{"compound": "Zn5Ga16Sn3SbAs23", "space_group": "P1", "system": "(001) surface", "method": "r2SCAN", "γ_surf [J/m²]": 0.64}
{"compound": "tetragonal Ge2HfN4 (102)", "space_group": "P4122, No. 91", "method": "r2SCAN", "remark": "may be polar", "γ_surf [J/m²]": 1.54}